According to r²SCAN+rVV10, a single W adatom on Pd-substituted Cu(100) (Pd in 1/4 of the top layer) (remark: functionals disagree on its spin; the added element's arrangement is assumed) has a dTS(ad–Cu), shortest, lowest-barrier hop of 2.40 angstrom, a height above the topmost atom of the clean surface at the saddle point of the lowest-barrier hop of 1.89 angstrom, a Bader charge at the saddle point of the lowest-barrier hop of 0.35 e and an abs(ms) of the adatom from Hirshfeld partitioning, saddle point of the lowest-barrier hop of 3.79 μ_B.